## TiO2 anatase, (112) film at +1% biaxial strain, space group C2/c, the ideal anatase cell's axes a ≤ b
r²SCAN+rVV10 results
remark: not checked against measurements
unit-cell dimension a: 3.780 Å
length of lattice vector b: 3.780 Å
unit-cell edge length c: 9.583 Å
V_cell/Z: 34.22 Å3
maximum absolute deviation of the lattice angles α, β, γ from 90°: 1.0 °

## bare TiN(100), surface Ti atom (bonded to 5 N, and to O of the adsorbate; 0.1 Å below the adsorbate-free surface's top heavy atom) beside intact adsorbed EtCOOH, coverage 0.86 per nm²
r²SCAN ΔSCF on r²SCAN+rVV10 geometries results
remark: its lab check passed, but had no case like this; at best metastable, as a reacted form is lower
ΔBE(Ti 2p3/2) vs. the substrate peak: 0.19 eV
initial-state contribution to the Ti 2p3/2 core-level shift relative to the substrate peak: 0.31 eV
ΔBE_final(Ti 2p3/2) vs. substrate peak: -0.12 eV

## gaseous Sc(OH)2, name: dihydroxoscandium
ωB97M-V without VV10//ωB97X-D3(BJ) results
permanent dipole moment (PDM): 0.29 D

## 4H hexagonal CaGeO3, stress-free
r²SCAN+rVV10 results
remark: not checked against measurements; the 4H hexagonal cell's phonons weren't tested
energy with the perovskite phase taken as zero: 335.3 meV per formula unit

## wurtzite ZnO in P63mc, Er on Zn's site, charge +1, no free-carrier scattering, 1e20 defects/cm³, 300 K, relaxation-time approximation
PBEsol (partly with r²SCAN force constants) + T-matrix and Boltzmann transport results
remark: the same calculation in r2SCAN missed its lab check on dopants that give free carriers; the defect's scattering is probably a little low
phonon frequency f_50 at 50% of the accumulated κph: 2.6 THz
Λph at 50% cumulative κph: 40 nm

## *NH2 → *NH + *H over Mo(110)
optB88-vdW//rev-vdW-DF2 results
remark: the same calculation in rev-vdW-DF2 missed its lab check
activation barrier relative to the adsorbed reactant: 0.59 eV

## a-InGaZnO4 (cooling rate 3 K/ps), interstitial H (charge 0; as H on metal; nearest metals Zn at 1.8 Å, Ga at 2.1 Å, Ga at 2.4 Å, Ga at 2.6 Å and Ga at 3.3 Å)
LAK on r²SCAN geometries results
remark: not checked against measurements; a learned potential made the glass; the structure isn't a minimum in HSE06; this form is never the stable one in HSE06
standard deviation σ of the entire In, Ga and H hyperfine pattern in ESR: 17.9 mT
second-moment width √M2 of the full In, Ga and H ESR hyperfine envelope omitting the nucleus with the largest share of M2: 4.9 mT
spin participation ratio (as a fraction of a cell of about 170 atoms): 0.037

## amorphous In-Ga-Zn-O (In:Ga:Zn = 1:2:1), Ga atom (neighbours O at 1.88, 1.93, 1.96 and 2.02 Å; H at 1.60 Å; nearest metal Ga at 2.80 Å; 1.6 Å from the defect) at an O vacancy holding one H (charge -1; as H on metal; the missing O was bonded to 1 In and 2 Ga; nearest metals In at 1.6 Å, Ga at 1.7 Å, Ga at 2.0 Å, Zn at 3.4 Å and In at 3.8 Å)
HSE06 ΔSCF on r²SCAN geometries results
remark: not checked against measurements; a learned potential made the glass; metals trap two of the electrons, and in HSE06 such forms are almost never as stable as charge +1; without the cell's charged background, about 0.2 eV higher per unit of positive charge
Ga 2p core-level shift (CLS) from the mean Ga binding energy in the pristine film: -0.45 eV

## SiO2 on Si3N4 (model 2), N atom (bonded to 3 Si at 1.70 to 1.84 Å; 1.7 Å from the defect's centre; 1.3 Å into the amorphous Si3N4 from the interface) at a Si dangling bond (backed by three N) (charge +1; 2.5 Å into the amorphous Si3N4 from the interface) in a stack
HSE06 ΔSCF results
remark: atoms' shifts narrowly missed their lab check; one small model of the interface
N 1s core-level shift (CLS) referenced to the same atom in the defect-free cell: 1.43 eV

## wurtzite AlN in P63mc, Pt on Al's site, charge -3, Pt relaxed off the site, no free-carrier scattering, 1e20 defects/cm³
HSE06 (partly with r²SCAN force constants) + T-matrix and Boltzmann transport results
remark: the same calculation in r2SCAN missed its lab check on dopants that give free carriers; the defect's scattering is probably a little low
mean defect scattering rate of 2 THz phonons: 480 ns⁻¹
mean defect scattering rate of 3 THz phonons: 290 ns⁻¹
mean defect scattering rate of 4 THz phonons: 58 ns⁻¹
mean defect scattering rate of 6 THz phonons: 170 ns⁻¹
mean defect scattering rate of 8 THz phonons: 210 ns⁻¹
mean defect scattering rate of 12 THz phonons: 190 ns⁻¹

## acetone adsorbed on bare CoSi2(111), ending in a Si-Co-Si trilayer, coverage 0.91 per nm², intact
r²SCAN+rVV10 results
remark: a bond of the surface opens
net charge of the adsorbed species by Bader partitioning: -1.40 e
Δφ upon adsorption: -0.50 eV

## fluorite-type In2Au
PBEsol results
remark: not checked against measurements
squared intraband plasma frequency in energy units, ħ²ω_p²: 54.5 eV²

## beta-silicon nitride, arsenic-for-nitrogen substitution, on the N site with 3 Si neighbours at a mean 1.73 Å, net spin 0 μB at charge +2 and 1 μB at charge +1
HSE06 + one-dimensional multiphonon theory results
remark: one charge is never the lowest (negative U); from an extrapolated curve; other routes probably dominate; depends on where the coupling is taken; such values missed their lab check badly, and real capture can be far faster
σn (direct multiphonon, 300 K, q = +2): 3.4e-21 cm²
σn (direct multiphonon, 150 K, q = +2): 1.7e-21 cm²
σn (direct multiphonon, 450 K, q = +2): 1.1e-20 cm²
direct multiphonon electron capture coefficient at 300 K for the defect in charge state +2: 4.7e-14 cm³/s
local Arrhenius activation energy of the electron-capture cross-section σn at about 300 K, trap charge +2 before capture: 0.05 eV

## missing O atom near the interface of a SiO2 film on Si(001), 0.2 Å into the Si from interface 2, at a site bonded to 2 Si
TASK results
remark: one site in one model; shallow levels aren't counted
q for all EF within the Si band gap: 0.00 e

## In-Ga-O in the amorphous phase (In:Ga at. ratio 1:1), O atom (bonded to 1 In and 2 Ga; to 2 In and 2 Ga without the defect; 3.39 Å from the defect) at interstitial H (charge +1; as a hydroxyl; nearest metals In at 2.7 Å, In at 2.7 Å, In at 2.7 Å, Ga at 3.0 Å and In at 3.3 Å)
r2SCAN results
remark: not checked against measurements; a learned potential made the glass; without the cell's charged background, about 0.2 eV higher per unit of positive charge; with the core hole its sign may differ
initial-state contribution to the O 1s binding energy shift from the average over O atoms in the defect-free film: 0.37 eV
initial-state O 1s core-level shift (CLS) from the same atom's binding energy in the pristine structure: 0.34 eV

## single Zr adatom on one-layer MoS2
PBEsol results
remark: the same calculation in r2SCAN+rVV10 missed its lab check on metal adatoms; the adatom is metastable, as it's lower once it enters or rearranges the surface
Eb of the adatom relative to the free atom (negative = bound): -3.685 eV

## bare tetragonal SrTiO3(001), SrO-ended, etch step PF3(g) → F (on 3 Sr and 1 Ti) + PF2 (on 1 O and 2 Sr) (PF3 breaking its P-F bond), 1.21 nm² cell
rev-vdW-DF2//r²SCAN+rVV10 results
remark: not checked against measurements; the path starts from an adduct; the saddle covers only a later part of the step; the saddle may be that of another motion
activation energy referenced to the starting configuration of the path: 0.04 eV
relative energy of the transition state, with the separated reactants as zero: -2.60 eV
overall activation barrier (maximum energy increase from any state to a subsequent one): 0.04 eV

## adsorbed CH3C(CH2)CH2 on W(110)
optB88-vdW//rev-vdW-DF2 results
remark: the same calculation in rev-vdW-DF2 missed its lab check
E_f (vs. CH4(g), H2(g)): 1.61 eV

## MoSi2 (molybdenum disilicide) in No. 139, (103) surface plane, axes: 3.2 × 3.2 × 7.9 Å
rev-vdW-DF2 results
remark: not checked against measurements
surface energy: 2.5 J/m2

## saddle point for the gas-phase MoO2F2 + N2H4 → MoO2(NH2NH)F + HF protonolysis reaction, singlet path
ωB97X-D3(BJ) results
r_Mo–F (breaking bond): 2.32 Å
Mayer bond order of the breaking Mo–F bond: 0.31
r_H–N (breaking bond): 1.29 Å
Mayer bond order of the breaking H–N bond: 0.42
forming Mo–N bond length: 2.08 Å
BO_Mayer(Mo–N) of the forming bond: 0.91

## CrB-type ScSi in Cmcm
HSE06 results
remark: not checked against measurements
product of bulk resistivity and electron mean free path for current along a, with constant mean free path: 38.9 ×10⁻¹⁶ Ω m²
resistivity–mean free path product for transport along b, constant-λ approximation: 29.5 ×10⁻¹⁶ Ω m²
ρ₀λ product along c (constant mean free path approximation): 7.00 ×10⁻¹⁶ Ω m²
direction-averaged ρ₀λ product (constant mean free path approximation): 14.8 ×10⁻¹⁶ Ω m²

## gas-phase ligand exchange Mo(N(CH3)2)4 + SiH2Cl2 → Mo(N(CH3)2)3Cl + SiH2ClN(CH3)2
PW6B95-D3(BJ)//ωB97X-D3(BJ) results
remark: not checked against measurements
enthalpy barrier at 298 K with respect to the free reactants on the singlet potential energy surface: 14.7 kJ/mol

## near-interface Ge_In plus H in an a-HfO2/a-In2O3 stack, 3.1 Å into the amorphous In2O3 from interface 1
HSE06 results
remark: one site in one model; includes a wider rearrangement of the stack; not checked against measurements
reaction energy for defect passivation using H2 molecules as source or sink of atoms, Fermi level at the middle of the amorphous In2O3 band gap (exothermic negative): -2.26 eV

## amorphous Ga2O3, O atom (bonded to 3 Ga; 2.42 Å from the defect) at an O vacancy holding one H (charge -1; as H on metal; the missing O was bonded to 3 Ga; nearest metals Ga at 1.7 Å, Ga at 1.8 Å, Ga at 2.5 Å, Ga at 3.0 Å and Ga at 3.7 Å)
LAK on r²SCAN geometries results
remark: such values missed their lab check; a learned potential made the glass; metals trap two of the electrons, and in HSE06 such forms are almost never as stable as charge +1
¹⁷O C_Q: 5.66 MHz

## the gas-phase reaction ZnMe2(PMe3) → ZnMe2 + PMe3
ωB97M-V//PBE0-D3(BJ) results
remark: not checked against measurements
bond dissociation enthalpy (BDE) at 298 K: 24.1 kJ/mol
reaction Gibbs energy, ΔrG, at T = 298 K and p = 1 bar: -12 kJ/mol
reaction Gibbs energy, ΔrG, at T = 500 K and p = 1 bar: -40 kJ/mol
reaction Gibbs energy, ΔrG, at T = 700 K and p = 1 bar: -67 kJ/mol

## an isolated pair of neutral He and Sc atoms, lowest electronic state found, relative to the separate atoms
scalar-relativistic r²SCAN results
remark: not checked against measurements
interaction energy at a separation of 0.05 Å: 8561.0 eV
interaction energy at a separation of 0.07 Å: 5457.0 eV
interaction energy at a separation of 0.1 Å: 3251.2 eV
interaction energy at a separation of 0.125 Å: 2301.9 eV
interaction energy at a separation of 0.15 Å: 1717.3 eV
interaction energy at a separation of 0.2 Å: 1057.0 eV

## thermal ALD of Al3Ti on Al-terminated Al3Ti(110) from Ti(N(CH3)2)2Cl2, then Al(CH3)3, doses: 10 Pa for 2 s then 100 Pa for 10 s, with 5 s purges
a mean-field microkinetic model on r²SCAN+rVV10//rev-vdW-DF2 (worse than guessing on published processes) results
remark: this model missed its lab check; growth from the precursor alone may be false; the model has no sink for the precursor's carbon, so any that stays limits growth; saturation is unsure, as dense layers rebuild the surface; no growth of Al3Ti, with solid C favoured; that may be false, as this functional puts deposition too far uphill; the co-reactant alone keeps depositing its own metal
net GPC (Al, 300 °C): 0.78 atoms/nm²
net GPC (Ti, 300 °C): 0.00 atoms/nm²

## monoclinic HfO2 in P21/c, Ti on Hf's site, charge -2, spin 1, about C1 symmetry, nucleus: Hf with 7 O at 1.97 to 2.29 Å, 3.92 Å from the atom with the most spin
HSE06 results
remark: hardly checked against measurements for such a metal; the isotropic part lacks core polarization
isotropic hyperfine coupling constant of ¹⁷⁷Hf: 2.12 MHz
axial hyperfine constant b of hafnium-177 with A∥ = a + 2b: -0.14 MHz

## addition channel of the gas-phase WO2Cl2 + H2 reaction leading to W(OH)2Cl2
transition-state theory with Eckart tunneling on ωB97M-V//ωB97X-D3(BJ) results
remark: not checked against measurements; needs a change of spin, so may be far slower; may be far slower at low pressure; a path in another spin may be far faster; strong spin-orbit coupling is left out
log10(k∞/cm³ molecule⁻¹ s⁻¹) at 100 °C on the singlet surface: -45.2
log10(k∞/cm³ molecule⁻¹ s⁻¹) at 200 °C on the singlet surface: -39.3
log10(k∞/cm³ molecule⁻¹ s⁻¹) at 300 °C on the singlet surface: -34.9
log10(k∞/cm³ molecule⁻¹ s⁻¹) at 400 °C on the singlet surface: -31.7

## Ir in Fm-3m, interstitial B, under 1 bar each of B2H6 and H2, if no compound forms
r2SCAN results
remark: this method missed its lab check on heats of solution
log10 of the boron solubility (atoms per host atom) at 100 °C: -6.9

## 4H-SiC(0001), with one H on each top Si atom, etch step (*C)3SiH + CH3(g) → (*C)3Si• + CH4(g) (CH3• taking H), 0.98 nm² cell
RPBE//r²SCAN+rVV10 results
remark: not checked against measurements; on the hexagonally stacked one of this polytype's two terraces
adsorption energy E_ads before reaction (negative = exothermic): 0.03 eV
overall reaction energy (isolated reactants to isolated products): -0.92 eV
energy of the adsorbed products relative to the separated reactants: -0.89 eV
desorption energy of the gas-phase product: -0.03 eV

## the gas-phase ligand exchange SiH(CH3)3 + SiH2Cl2 → SiHCl(CH3)2 + SiH2ClCH3
PW6B95-D3(BJ)//ωB97X-D3(BJ) results
remark: not checked against measurements
enthalpy barrier at 298 K with respect to the free reactants on the singlet potential energy surface: 210.0 kJ/mol